When the (100) surface of RbMnP [P4/nmm] (13.4 Å film) is calculated with HSE12s (remark: doubtful: it includes the strain energy of another functional's geometry), the specific surface energy is 0.42 J/m^2.
We ran r2SCAN+SOC on the tetragonal ZnRh5Mg4 (110) surface [P4/mmm, No. 123] (4.3 Å thin film) (remark: doubtful: it includes the strain energy of another functional's geometry) and found that its specific surface energy is 1.66 J/m^2.
We ran vdW-DF on the (010) surface of Ta2NbAsP2 [Amm2] (5.0 Å film) (remark: doubtful: it includes the strain energy of another functional's geometry) and found that its specific surface energy is 2.16 J/m^2.
When the trigonal AlFe2 (0001) surface [P-3m1, No. 164] (10.2 Å thin film) is calculated with r2SCAN, the specific surface energy is 2.77 J/m^2.
We ran PET-OMAD-S (machine-learned potential) on the tetragonal Zn2ScLa (110) surface [P4/mmm, No. 123] (9.7 Å thin film) and found that its specific surface energy is 0.91 J/m^2.
When the tetragonal Rh2KP2 (101) surface [I4/mmm, No. 139] (3.7 Å thin film) is calculated with HSE06 (remark: doubtful: it includes the strain energy of another functional's geometry), the specific surface energy is 1.02 J/m^2.
When the cubic Al12V (001) surface [Im-3, No. 204] (3.8 Å thin film) is calculated with PBEsol, the specific surface energy is 1.31 J/m^2.
We ran r2SCAN+rVV10 on the monoclinic ZnCu2SiSSe3 (010) surface [Cm, No. 8] (15.4 Å thin film) and found that its specific surface energy is 0.72 J/m^2.
We ran vdW-DF3-opt1 on the (10-10) surface of Ta2Ni3Zn [P63/mmc] (12.6 Å film) (remark: doubtful: it includes the strain energy of another functional's geometry) and found that its specific surface energy is 2.87 J/m^2.
We ran HSEsol on the tetragonal AlCu2Zr5 (100) surface [I4/mmm, No. 139] (4.3 Å thin film) (remark: doubtful: it includes the strain energy of another functional's geometry) and found that its specific surface energy is 1.66 J/m^2.
When the monoclinic Ni2Co2Ru3 (010) surface [Cm, No. 8] (5.1 Å thin film) is calculated with BEEF-vdW (remark: doubtful: it includes the strain energy of another functional's geometry), the specific surface energy is 2.55 J/m^2.
We ran HSEsol+SOC on the monoclinic Cd2Pb2S3Te (010) surface [Cm, No. 8] (4.1 Å thin film) (remark: doubtful: it includes the strain energy of another functional's geometry) and found that its specific surface energy is 0.17 J/m^2.
When the rhombohedral V2CGe (11-20) surface [R3m, No. 160] (8.8 Å thin film) is calculated with vdW-DF2 (remark: doubtful: it includes the strain energy of another functional's geometry), the specific surface energy is 1.82 J/m^2.
When the (110) surface of AuAg8 [I4/mmm] (6.1 Å film) is calculated with PBEsol, the specific surface energy is 1.16 J/m^2.
We ran PBEsol on the rhombohedral Ru (0001) surface [R-3m, No. 166] (4.3 Å thin film) and found that its specific surface energy is 2.83 J/m^2.
When the orthorhombic Al2SSe2 (100) surface [Imm2, No. 44] (11.4 Å thin film) is calculated with HISS (remark: doubtful: it includes the strain energy of another functional's geometry), the specific surface energy is 0.48 J/m^2.